crystal, symmetry, case, method, remark, result
"F adsorbed on clean Ge(100)-p(2×2) with tilted dimers, 3.1 atoms/nm²", -, A = 1.28 nm² per surface cell, rev-vdW-DF2//r²SCAN+rVV10, r2SCAN+rVV10 missed its lab check on level shifts, "vacuum-level shift ΔE_vac from the unmodified surface, with the slab-interior potential as reference 1.15 eV"
"H2S adsorbate on an a-Si2N2O slab (areal densities in nm⁻²: NH2 = 1.7, OH = 3.4, NH = 3.4)", -, associative (non-dissociative) adsorption at 0.85 nm⁻², r²SCAN+rVV10, "not checked against measurements; one small patch, and a learned potential made the glass; the surface is metastable, as it has a lower form", "E_slab+ads − E_slab − E_ads,free -0.41 eV"
non-crystalline AlF3, -, "ligand transfer F* + SiCl4 → Cl* + SiFCl3, which hands Cl to a top Al atom (originally bonded to 5 F), A = 1.39 nm² per surface cell", r²SCAN+rVV10, this method missed its lab check on barriers; a higher saddle may lie on the way; one site of one small amorphous model; the barrier may be largely the molecule's release from another site, intrinsic barrier from the adsorbed state 1.10 eV; saddle-point energy relative to the separated reactants 0.36 eV; reverse activation barrier relative to the adsorbed products 1.03 eV; overall activation barrier including product desorption (maximum energy increase from any state to a subsequent one) 1.10 eV
a-Si3N4 with 4.3 NH2/nm² and 4.3 NH/nm², -, "reaction N-H* + AlHMe2 → N-AlMe2* + H2 (AlHMe2 = hydridodimethylaluminium), slab cell with a surface area of 1.16 nm²", r²SCAN+rVV10, one patch of a glass that a learned potential made; the slab has a lower form, QTAIM charge of the reacting Al atom at the transition state 2.41 e
gas-phase dissociation PH(NMe2) → PH + NMe2, -, -, ωB97M-V//ωB97X-D3(BJ), not checked against measurements, BDE at 0 K 2.99 eV
"stack of MoSe2, WSe2 and WSe2 (bottom to top) in AbA BcB CbC stacking", -, "anion positions in capital letters, lowest plane first, strained to remove the lattice mismatch", optB86b-vdW, not checked against measurements, absolute VBM position (referenced to the vacuum above) -5.121 eV; CBM energy referenced to the top-surface vacuum level -4.045 eV
the gas-phase reaction Cu(P(CH3)3)Cp → CuCp + P(CH3)3, -, -, a collision-limit estimate on CCSD(T)//PBE0-D3(BJ) with Lindemann falloff, not checked against measurements, "log k upper limit (base 10, k in s⁻¹) at 300 °C and 100 Pa N2 -2.4"
α-quartz silicon dioxide, P3221, "tin-oxygen pair (Sn_Si–O_i), charge +1, spin 1/2, about C1 symmetry, nucleus: Si with 4 O at 1.58 to 1.74 Å, 2.32 Å from the atom with the most spin", DD-PBE0 on HSE06 geometries, the isotropic part lacks core polarization, isotropic hyperfine interaction with the ²⁹Si nucleus 12.2 MHz; ²⁹Si anisotropic hyperfine parameter b (with A∥ = a + 2b) -0.69 MHz
reaction of AlF3 with HCOOH to form Al(HCOO)F2 and HF in the gas phase, -, -, transition-state theory with Eckart tunneling on ωB97M-V//ωB97X-D3(BJ), "this method missed its lab check on rates; overstated, as the saddle lies below the reactants; the pair may be trapped as a complex", log10 of the fraction of collisions leading to reaction at 100 °C (high-pressure limit) 0.0; log10 of the fraction of collisions leading to reaction at 200 °C (high-pressure limit) -0.2; log10 of the fraction of collisions leading to reaction at 300 °C (high-pressure limit) -0.6; log10 of the fraction of collisions leading to reaction at 400 °C (high-pressure limit) -1.1
amorphous Al2O3 with 7.2 OH per nm², -, "tricarbonyl(trimethylenemethane)ruthenium adsorbed on a full inhibitor layer of aniline (bound by aniline + OH* → C6H6N* + H2O; 4.5 per nm²), less one molecule per cell,, 1.11 nm² cell", optB88-vdW//r²SCAN+rVV10, not checked against measurements; one patch of a glass that a learned potential made; the slab has a lower form, "energy of molecular adsorption, with negative values meaning bound -0.67 eV"
"F/AlN(10-10) (single adatom, bare surface)", -, -, transition-state theory on HSE06//r²SCAN+rVV10 with r²SCAN+rVV10's prefactor, "the same calculation in r2SCAN+rVV10 missed its lab check on barriers; the prefactor is assumed, and may be tenfold off", single-path hopping rate in the most favorable direction at 25 °C 0.57 s⁻¹; single-path hopping rate in the most favorable direction at 100 °C 310 s⁻¹; single-path hopping rate in the most favorable direction at 250 °C 430000 s⁻¹; single-path hopping rate in the most favorable direction at 400 °C 2.4e+07 s⁻¹
zinc-blende InAs, F-43m, "Fe on In's site, neutral, 5 unpaired electrons, 1e20 defects/cm³", PBEsol (partly with r²SCAN force constants) + T-matrix and Boltzmann transport, the same calculation in r2SCAN missed its lab check; leaves out scattering by the defect's spin or reorientation; the host's gap nearly or wholly closes in this functional, mean inverse phonon lifetime at 0.5 THz from the defect mass difference alone 0.020 ns⁻¹; mean inverse phonon lifetime at 1 THz from the defect mass difference alone 0.52 ns⁻¹; mean inverse phonon lifetime at 1.5 THz from the defect mass difference alone 9.7 ns⁻¹; mean inverse phonon lifetime at 2 THz from the defect mass difference alone 20 ns⁻¹
H–acac bond cleavage in adsorbed Hacac to give acac* and H* on the (0001) face of Ru, -, "Hacac: acetylacetone (enol), acac: acetylacetonate", rev-vdW-DF2, -, "breaking O-H bond distance at the TS 1.34 angstrom; imaginary frequency of the transition state (magnitude, rigid slab) 1246 cm^-1; net adsorbate charge at the transition state from Bader analysis -0.85 e; E_ZPE(TS) − E_ZPE(IS) -0.18 eV"
product complex of the gas-phase reaction Si(CH3)2(N(CH3)2)2 + Si(O)(OSiH3)3 → Si(CH3)2(N(CH3)2)(N(CH2)(CH3)) + Si(OH)(OSiH3)3, -, "doublet; second reactant: a molecular model of a non-bridging oxygen, which is an Si-O radical; surface modeled: silica", r²SCAN-D4//ωB97X-D3(BJ), not checked against measurements, "H(298 K) − ΣH(free reactants, 298 K) -172.2 kJ/mol"
titanium disilicide, Fddd, "boron atoms randomly occupying silicon lattice sites, 6.2 defects per 100 lattice sites, i.e. 9% of the Si sublattice", DFT-PBEsol, -, D_calc 4.14 g/cm^3; volumetric strain with respect to the ideal crystal with an equal number of sites (error bar of at least 0.5 percentage points) -2.2 %
the reaction 3 Mo(N(CH3)2)4(g) + SiH3CH3(g) → Mo3Si(s) + 12 CH3NCH2(g) + 7 H2(g) + CH4(g), -, -, CCSD(T) with measured sublimation enthalpies and rev-vdW-DF2's formation energy of the solid, -, reaction enthalpy at 298 K 4.17 eV
gaseous CrCl4, -, name: chromium tetrachloride, binary-encounter-Bethe (BEB) theory on Hartree-Fock orbitals with an ωB97M-V threshold, not checked against measurements; its ionization threshold is unsure; Hartree-Fock's electronic state may differ from DFT's, total cross section for ionization by electron impact at 12 eV 0.466 Å²; total cross section for ionization by electron impact at 15 eV 1.87 Å²; total cross section for ionization by electron impact at 20 eV 5.60 Å²; total cross section for ionization by electron impact at 30 eV 10.4 Å²; total cross section for ionization by electron impact at 50 eV 14.4 Å²; total cross section for ionization by electron impact at 70 eV 15.2 Å²
elementary step SiHI3* + * → SiI3* + H* on TaSi2(10-12) with Si termination, -, -, rev-vdW-DF2, not checked against measurements, reaction energy for separately adsorbed reactants and products -1.21 eV
adsorbate layer of C2H4 on Si-terminated RhSi(011) with the MnP structure (axes c > a > b), -, lateral cell area: 1.58 nm², optB88-vdW//rev-vdW-DF2, "not checked against measurements; the surface itself rearranges; at best metastable in rev-vdW-DF2; a forced packing, past saturation", average adsorption energy per adsorbate at a coverage of 6.9 nm⁻² (negative if bound) -0.21 eV
isolated neutral Cr–Cu atom pair, -, "lowest electronic state found, positive when Cu carries the partial positive charge", scalar-relativistic r²SCAN, -, μ(R = 2 Å) -1.59 D; μ(R = 2.2 Å) -1.72 D
zinc blende boron monophosphide, -, "carbon atom occupying a boron lattice site (C_B), uncharged, spin moment 1 μB per defect, 1e20 defects per cm³", r²SCAN + T-matrix and Boltzmann transport, this method missed its lab check; leaves out scattering by the defect's spin or reorientation; sensitive to a small gap between the defect's levels, mean defect-induced phonon scattering rate at 1.5 THz 0.0077 ns⁻¹; mean defect-induced phonon scattering rate at 2 THz 0.025 ns⁻¹; mean defect-induced phonon scattering rate at 3 THz 0.13 ns⁻¹; mean defect-induced phonon scattering rate at 4 THz 0.43 ns⁻¹; mean defect-induced phonon scattering rate at 6 THz 2.9 ns⁻¹; mean defect-induced phonon scattering rate at 8 THz 9.9 ns⁻¹
the reaction AlFI2* → AlI2* + F* on Al-terminated Al3Ti(110), -, -, optB88-vdW//rev-vdW-DF2, this method puts whole depositions too far uphill, reaction energy for separately adsorbed reactants and products 0.36 eV
vacuum-separated Hf0.5Zr0.5O2 (-111) slab containing 5 cation layers and constructed from the monoclinic structure (space group P21/c), -, "44 Å² in-plane cell with alternate Hf and Zr layers, 1 O replaced by 1 × 2 Cl at each of the two surfaces", r²SCAN+rVV10, not checked against measurements, bond length averaged over cation layer 1 counting inward from the surface with the higher vacuum level E_vac 2.181 angstrom; bond length averaged over cation layer 2 counting inward from the surface with the higher vacuum level E_vac 2.133 angstrom; bond length averaged over cation layer 3 counting inward from the surface with the higher vacuum level E_vac 2.133 angstrom; bond length averaged over cation layer 4 counting inward from the surface with the higher vacuum level E_vac 2.134 angstrom; bond length averaged over cation layer 5 counting inward from the surface with the higher vacuum level E_vac 2.175 angstrom
a-InGaZnO4 (cooling rate 3 K/ps), -, "O atom (bonded to 1 In and 2 Ga; 2.70 Å from the defect) at interstitial H (charge -1; as a hydroxyl; nearest metals Ga at 2.3 Å, Zn at 2.5 Å, Zn at 2.6 Å, In at 3.0 Å and Zn at 3.1 Å)", LAK on r²SCAN geometries, "such values missed their lab check; a learned potential made the glass; it may ionize in a larger cell; metals trap two of the electrons, and in HSE06 such forms are almost never as stable as charge +1", nuclear quadrupole coupling constant C_Q of ¹⁷O 5.48 MHz